At the r²SCAN with spin-orbit coupling level, In3AsP2 (Cc) shows a r2SCAN+SOC band gap of 0.71 eV. At the r²SCAN with spin-orbit coupling level, stannite CdCu2SiTe4 (I-42m) shows a r2SCAN+SOC band gap of 0.72 eV. At the r²SCAN with spin-orbit coupling level, ordered Mg0.75Hg0.25Te (P-43m) shows a r2SCAN+SOC band gap of 1.35 eV. According to r²SCAN with spin-orbit coupling, ordered W0.25Mo0.75Se2 (P-6m2) has a r2SCAN+SOC band gap of 0.96 eV.